1. a-In-Zn-O (cation ratio In:Zn = 1:5), Zn atom (bonded to 4 O; to 5 O without the defect; 3.43 Å from the defect) at an O vacancy holding one H (charge +1; as H on metal; the missing O was bonded to 2 In and 1 Zn; nearest metals Zn at 2.0 Å, In at 2.1 Å, In at 2.5 Å, Zn at 2.8 Å and Zn at 3.2 Å): r2SCAN meta-GGA (remark: such values missed their lab check; a learned potential made the glass; the sign means little, as η is near 1) ⁶⁷Zn quadrupole coupling constant (C_Q) -16.1 MHz, electric field gradient asymmetry parameter 0.93
2. a-In-Zn-O (cation ratio In:Zn = 1:2), Zn atom (bonded to 4 O at 1.87 to 2.09 Å), undefected host, quenched structure no. 5: r²SCAN with semicore states (remark: such values missed their lab check; a learned potential made the glass) ⁶⁷Zn quadrupole coupling constant (C_Q) -24.0 MHz
3. a-Ga-Zn-O (cation ratio Ga:Zn = 1:1), Zn atom (bonded to 3 O and 1 H; to 4 O without the defect; 2.06 Å from the defect) at an O vacancy holding two H (charge +2; as one H on metal and a hydroxyl; the missing O was bonded to 1 Ga and 2 Zn; nearest metals Ga at 1.7 Å, Zn at 2.1 Å, Zn at 2.1 Å, Zn at 2.9 Å and Zn at 3.8 Å): HSE06 on r²SCAN geometries (remark: such values missed their lab check; a learned potential made the glass) ⁶⁷Zn quadrupole coupling constant (C_Q) 39.3 MHz
4. amorphous In-Zn oxide (In:Zn = 1:3), Zn atom (bonded to 4 O; 3.12 Å from the defect) at an O vacancy holding one H (charge -1; as H on metal; the missing O was bonded to 1 In and 3 Zn; nearest metals Zn at 1.5 Å, Zn at 1.9 Å, In at 2.2 Å, Zn at 2.7 Å and Zn at 2.9 Å): r2SCAN meta-GGA (remark: such values missed their lab check; a learned potential made the glass; it may ionize in a larger cell; metals trap two of the electrons, and in HSE06 such forms are almost never as stable as charge +1) ⁶⁷Zn quadrupole coupling constant (C_Q) -15.6 MHz, electric field gradient asymmetry parameter 0.84
5. a-Ga-Zn-O (cation ratio Ga:Zn = 1:5), Zn atom (bonded to 4 O at 1.95 to 2.00 Å), undefected host, quenched structure no. 6: LAK on r²SCAN geometries (remark: such values missed their lab check; a learned potential made the glass) ⁶⁷Zn quadrupole coupling constant (C_Q) 16.6 MHz
6. a-Ga-Zn-O (cation ratio Ga:Zn = 1:2), Zn atom (bonded to 5 O; to 4 O without the defect; 3.69 Å from the defect) at an O vacancy (charge 0; the missing O was bonded to 3 Ga; nearest metals Ga at 1.4 Å, Ga at 1.7 Å, Ga at 2.4 Å, Zn at 3.4 Å and Zn at 3.7 Å): HSE06 on r²SCAN geometries (remark: such values missed their lab check; a learned potential made the glass; includes a lasting rearrangement of the glass) ⁶⁷Zn quadrupole coupling constant (C_Q) -16.1 MHz
7. amorphous In-Ga-Zn oxide (In:Ga:Zn = 1:3:6), Zn atom (with a share of the trapped electrons; neighbours O at 1.96, 2.02 and 2.03 Å; nearest metal Zn at 2.40 Å; 1.83 Å from the defect) at an O vacancy holding one H (charge -1; as H on metal; the missing O was bonded to 4 Zn; nearest metals Zn at 1.6 Å, Zn at 1.8 Å, Zn at 1.8 Å, Zn at 2.3 Å and Zn at 3.1 Å): r2SCAN meta-GGA (remark: such values missed their lab check; a learned potential made the glass; metals trap two of the electrons, and in HSE06 such forms are almost never as stable as charge +1) ⁶⁷Zn quadrupole coupling constant (C_Q) 21.2 MHz, electric field gradient asymmetry parameter 0.47
8. a-Ga-Zn-O (cation ratio Ga:Zn = 2:1), Zn atom (bonded to 5 O at 1.95 to 2.36 Å), undefected host, quenched structure no. 3: LAK on r²SCAN geometries (remark: such values missed their lab check; a learned potential made the glass) ⁶⁷Zn quadrupole coupling constant (C_Q) -15.3 MHz
9. non-crystalline In–Ga–Zn oxide with [In]:[Ga]:[Zn] = 2:1:3, Zn atom (bonded to 4 O; 3.56 Å from the defect) at interstitial H (charge -1; as a hydroxyl; nearest metals Zn at 2.5 Å, Zn at 2.6 Å, In at 2.8 Å, Ga at 3.0 Å and In at 3.2 Å): LAK on r²SCAN geometries (remark: such values missed their lab check; a learned potential made the glass; it may ionize in a larger cell; metals trap two of the electrons, and in HSE06 such forms are almost never as stable as charge +1; includes a lasting rearrangement of the glass; the sign means little, as η is near 1) ⁶⁷Zn quadrupole coupling constant (C_Q) -12.0 MHz
10. a-In-Zn-O (cation ratio In:Zn = 2:1), Zn atom (bonded to 5 O at 2.00 to 2.24 Å), undefected host, quenched structure no. 4: r²SCAN with semicore states (remark: such values missed their lab check; a learned potential made the glass) ⁶⁷Zn quadrupole coupling constant (C_Q) 18.6 MHz